r2SCAN+rVV10 with HSE06 band edges predicts that interstitial Al in h-BN (P63/mmc) (remark: a lower state may be missing; a further charge may be stable) has a highest stable defect charge state of 3 e and a minimum stable charge state of -1 e.
DFT-HSE06 predicts that a Zr-for-Zn substitution in GaInZnO₄ (R3m) (remark: a further charge may be stable) has a highest stable defect charge state of 2 e and a minimum stable charge state of 0.00 e.
r2SCAN with HSE06 band edges predicts that a Ge-for-Ga substitution in monoclinic Ga₂O₃ (4i site, CN = 4 (O), mean d = 1.85 Å) (remark: this method missed its lab check) has a highest stable defect charge state of 1 e and a minimum stable charge state of 0.00 e.
DFT-HSE06 predicts that Co on B's site in zinc-blende BP (F-43m) (remark: this method missed its lab check) has a highest stable defect charge state of 1 e and a minimum stable charge state of -1 e.
DD-RSH-CAM gives a W interstitial in diamond (C) (remark: a lower state may be missing; a charge may not be stable; this method missed its lab check) a highest stable defect charge state of 2 e.
DD-RSH-CAM predicts that interstitial Si in hexagonal La2O3 (P-3m1) (remark: a further charge may be stable; a lower state may be missing; this method missed its lab check) has a highest stable defect charge state of 4 e and a minimum stable charge state of 0.00 e.
DD-RSH-CAM gives Te on Si's site in β-MoSi2 (P6222) (remark: a further charge may be stable; this method missed its lab check) a highest stable defect charge state of 2 e and a minimum stable charge state of 0.00 e.
DD-RSH-CAM predicts that a Cl interstitial in bixbyite In₂O₃ (remark: a lower state may be missing; a further charge may be stable; this method missed its lab check) has a highest stable defect charge state of 3 e and a minimum stable charge state of -1 e.
DFT-HSE06 predicts that W-substitutional Na in freestanding ML 2H-WSe₂ has a most positive thermodynamically stable charge of 1 e and a lowest stable charge state of -2 e.
r2SCAN with HSE06 band edges gives interstitial Ag in ZrO2 (P42/nmc) (remark: a lower state may be missing; a further charge may be stable) a highest stable defect charge state of 4 e and a minimum stable charge state of -1 e.
DFT-HSE06 predicts that a vanadium-for-Ge substitution in GeSi₃ (P-4m2) (ordered alloy) (remark: this method missed its lab check) has a highest stable defect charge state of 0.00 e and a minimum stable charge state of -1 e.
DFT-HSE06 gives a P interstitial in polar orthorhombic HfO₂ (Pca2₁) (remark: a lower state may be missing; this method missed its lab check) a highest stable defect charge state of 5 e and a minimum stable charge state of -3 e.